DFT results

PbPdF8 in P-1
functional: DFT (r2SCAN)
theoretical density: 5.75 g cm⁻³
energy above the convex hull of competing phases: 15 meV atom⁻¹
cohesive energy per atom: 3.09 eV per atom

MnNiAs in Pnma, No. 62
functional: DFT (PBE)
theoretical density: 7.81 g cm⁻³
cohesive energy per atom: 4.12 eV per atom
Fermi-level density of states: 0.59 per eV per atom

K2Cu(CO3)2 in C2/m
functional: DFT (r2SCAN)
theoretical density: 2.89 g cm⁻³
energy above the convex hull of competing phases: 18 meV atom⁻¹
cohesive energy per atom: 5.04 eV per atom
experimental value: K2Cu(CO3)2 (Fdd2): density = 2.79 g/cm³ (single crystal)

Co2Cr3O12 in C222
functional: r2SCAN+U
theoretical density: 3.04 g cm⁻³
energy above the convex hull of competing phases: 167 meV atom⁻¹

LiZnBO3 in P-6
functional: DFT (r2SCAN)
theoretical density: 3.85 g cm⁻³
energy above the convex hull of competing phases: 14 meV atom⁻¹
cohesive energy per atom: 5.20 eV per atom

BaSO3 in P21/m, No. 11
functional: r2SCAN+rVV10
theoretical density: 4.51 g cm⁻³
energy above the convex hull of competing phases: 86 meV atom⁻¹
cohesive energy per atom: 5.19 eV per atom
experimental value: density = 4.44 g/cm³ (monoclinic, 298 K)

LiSiN in Cmcm, No. 63
functional: r2SCAN+rVV10
theoretical density: 2.54 g cm⁻³
energy above the convex hull of competing phases: 144 meV atom⁻¹
cohesive energy per atom: 4.61 eV per atom
Fermi-level density of states: 0.04 per eV per atom

Zr3N4 in R-3, No. 148
functional: DFT (PBE)
theoretical density: 4.30 g cm⁻³
energy above the convex hull of competing phases: 228 meV atom⁻¹
cohesive energy per atom: 6.98 eV per atom
experimental value: Zr3N4 (phase not stated): density = 5.9 g/cm³

Na2NiCl4 in Cmmm, No. 65
functional: r2SCAN+U
theoretical density: 2.51 g cm⁻³
energy above the convex hull of competing phases: 17 meV atom⁻¹

Pa2RuSi3 in P6/mmm, No. 191
functional: DFT (r2SCAN)
theoretical density: 9.57 g cm⁻³
energy above the convex hull of competing phases: 5 meV atom⁻¹
cohesive energy per atom: 6.20 eV per atom
Fermi-level density of states: 1.06 per eV per atom

K3TaSe6 in C2, No. 5, no spin
functional: DFT (r2SCAN)
theoretical density: 3.92 g cm⁻³
cohesive energy per atom: 3.60 eV per atom

CrAsS4 in C2/m
functional: DFT (PBE)
theoretical density: 2.84 g cm⁻³
energy above the convex hull of competing phases: 118 meV atom⁻¹
cohesive energy per atom: 3.50 eV per atom